Simulation summary

MACE-MPA-0 (machine-learned potential) gives GaFeZr in P-62m, #189 an enthalpy of formation of -0.37 eV atom⁻¹.
DFT-r2SCAN predicts that InPd6Gd2 in P-3m1, #164 has a magnetic moment of 1.60 μB per atom.
DFT-r2SCAN gives Ga4As3F3 in Cm, #8 a calculated lowest direct band-gap energy E_dir of 1.321 eV.
DFT (LDA) gives BaMnCO3F2 in P63/m (spins alternating (0001) planes) a calculated lowest direct band-gap energy E_dir of 1.927 eV.
PBE0 predicts that BaSi7P10 in P1, #1 ((001) biaxial strain, ε = +0.8%) has a calculated lowest direct band-gap energy E_dir of 2.162 eV.
DFT-HSE06 gives Co2PdFe2Mn in P4mm, #99 a magnetic moment of 2.39 μB per atom.
rev-vdW-DF2 gives AuO2F in C2221, #20 a calculated energy gap of 0.73 eV.
GW (G₀W₀@r2SCAN) gives PF3 in Ama2 (+0.75% biaxial strain in the (100) plane) a calculated lowest direct band-gap energy E_dir of 10.61 eV.